Computed values

r2SCAN gives orthorhombic BaNiGa3 in Cmcm a Fermi-level density of states of 0.51 per eV per atom.

r2SCAN predicts that tetragonal Mg2Rh5GeSi2 in P4/mbm has a Fermi-level density of states of 0.25 per eV per atom.

r2SCAN predicts that rhombohedral Li4MnU3Se8 in R-3m has a Fermi-level density of states of 0.19 per eV per atom.

r²SCAN+rVV10 gives Ba8NiPd2 in C2/m a Fermi-level density of states of 0.64 per eV per atom.

r2SCAN predicts that Mg2Ru2Ga in P4/mbm has a Fermi-level density of states of 0.56 per eV per atom.

r2SCAN predicts that orthorhombic MnFe6B2 in Immm has a Fermi-level density of states of 0.51 per eV per atom.

r2SCAN gives La4Co2Ni in I-42d a Fermi-level density of states of 0.33 per eV per atom.

r2SCAN gives hexagonal DyIr3B2 in P6/mmm a Fermi-level density of states of 0.28 per eV per atom.